First-principles data

TiMoRu3Ni3 (space group No. 99) by PBEsol => volume per atom 12.7 Å³ per atom
Na3As-type Rb3As, -2% biaxial strain in the (0001) plane by PBE => total energy per atom referenced to zero strain 3.064 meV per atom, half-trace of the in-plane stress tensor (compression negative) -0.570 GPa